Calculated properties

[EAM (force field)] trigonal Pt3Ag2Cu [P-3m1, No. 164], uniaxially strained by -1% along [11-20]: minimum optical phonon frequency ω_min at the Γ point (imaginary modes negative) = 33.86 1/cm
[PET-MAD-S 1.6 (machine-learned potential)] LaAl3C3 [P63/mmc]: minimum optical phonon frequency ω_min at the Γ point (imaginary modes negative) = -88.17 1/cm
[GGA-PBEsol] dolomite-type SrMgC2O6, biaxially strained by -2% in the (0001) plane: minimum optical phonon frequency ω_min at the Γ point (imaginary modes negative) = 97.02 1/cm, relative permittivity ε_r (electronic contribution, averaged over directions) = 2.776, long-wavelength refractive index n_∞ averaged over polarisation directions = 1.666, double refraction (n_e − n_o) = -0.169
[GGA-PBEsol] orthorhombic SrCu3O4 [Cmmm, No. 65], uniaxially strained by -1% along [010] (remark: doubtful): minimum optical phonon frequency ω_min at the Γ point (imaginary modes negative) = 123.7 1/cm
[r²SCAN] cubic Ni7Ag [Fm-3m, No. 225], in the Pd7Ag lattice: minimum optical phonon frequency ω_min at the Γ point (imaginary modes negative) = 32.14 1/cm
[rigid-ion Morse (force field)] Li2BaGeO4 [I-42m]: minimum optical phonon frequency ω_min at the Γ point (imaginary modes negative) = 130.4 1/cm
[GGA-PBEsol] rhombohedral SnInSeS [R3m, No. 160]: minimum optical phonon frequency ω_min at the Γ point (imaginary modes negative) = 60.84 1/cm
[SOGGA] rhombohedral InAl4AsSb4 [R3m, No. 160], uniaxially strained by +1.5% along [11-20]: minimum optical phonon frequency ω_min at the Γ point (imaginary modes negative) = 29.12 1/cm